First-principles data

revTPSS predicts that SnPtGe in F-43m has a calculated band gap of 0.0 eV. GLLB-SC gives In$_2$LiSbTe$_2$ in I$\bar{4}$m2, #119 ((110) biaxial strain, ε$_∥$ = +1.5%, ε$_⊥$ = 0) a calculated band gap of 0.9 eV. r2SCAN gives AlIn$_2$Y in P4/mmm, #123 a calculated band gap of 0.0 eV. r2SCAN gives ordered In$_{0.25}$Al$_{0.75}$Sb in I$\bar{4}$2m, #121 a calculated band gap of 1.3 eV.